DFT results

An N atom (bonded to 3 C and Al) of intact adsorbed AlH3(NEtMe2) on hydroxylated α-cristobalite SiO2(101) (single silanols, 4.9 OH/nm²) (surface concentration Γ = 0.61 nm⁻²) was studied in HSE06 ΔSCF on r2SCAN+rVV10 geometries (remark: its lab check passed, but had no case like this), where its binding energy E_b of the nitrogen 1s level with respect to the vacuum level of the surface without adsorbates (calibrated to one measured line) equals 405.89 eV.

Within RPBE ΔSCF on r2SCAN+rVV10 geometries, an N atom (bonded to 3 C, and to Ru of the surface; one of 2 alike) of intact adsorbed 1,3-dimethylimidazol-2-ylidene on adsorbate-free Ru(0001) (surface concentration Γ = 0.99 nm⁻²) (remark: its lab check passed, but had no case like this) is found to have a N 1s core-level binding energy relative to E_F (calibrated against one experimental peak) of 400.22 eV.

A surface N atom (bonded to 3 Si, and to W of the adsorbate; 1.5 Å below the adsorbate-free surface's top heavy atom) beside intact adsorbed WF6 on amorphous Si3N4 with 4.3 NH2 and 4.3 NH per nm² (coverage 0.86 per nm²) was studied in r2SCAN ΔSCF on r2SCAN+rVV10 geometries (remark: its lab check passed, but had no case like this; one small patch, and a learned potential made the glass; the surface is metastable, as it has a lower form; partly dissociated, with a bond stretched by over 18%), where its binding energy E_b of the nitrogen 1s level with respect to the vacuum level of the surface without adsorbates (calibrated to one measured line) equals 402.23 eV, its ΔBE(N 1s) vs. the substrate peak equals 1.21 eV, its N 1s CLS in the initial-state approximation, relative to the substrate peak equals 1.62 eV and its N 1s final-state shift vs. the substrate line equals -0.41 eV.

Within HSE06 ΔSCF on r2SCAN+rVV10 geometries, a surface N atom (bonded to 2 H and Al, and to Ga of the adsorbate; accepting 2 H bonds from N, donating 2 H bonds to N; 0.1 Å above the adsorbate-free surface's top heavy atom) beside intact adsorbed GaMe3 on AlN(0001), with NH2 on three in four of the top Al atoms and NH3 on the rest (coverage 1.00 per nm²) (remark: its lab check passed, but had no case like this; the slab has an unscreened polarization field; the slab's own field lowers the top's lines by roughly 0.55 eV against the substrate's) is found to have a binding energy E_b of the nitrogen 1s level with respect to the vacuum level of the surface without adsorbates (calibrated to one measured line) of 401.73 eV and a ΔBE(N 1s) vs. the substrate peak of 0.97 eV.